Calculated properties

## Ir(111) surface with a 1/4 ML (2×2) oxygen overlayer in fcc hollow sites, B atom (bonded to 3 H, and to 3 Ir of the surface) of intact adsorbed BH3, adsorbed at an areal density of 0.98/nm²
r2SCAN ΔSCF on r2SCAN+rVV10 geometries results
remark: its lab check passed, but had no case like this; at best metastable, as a reacted form is lower
binding energy E_b of the boron 1s level with respect to the Fermi energy after calibration to one experimental line: 189.05 eV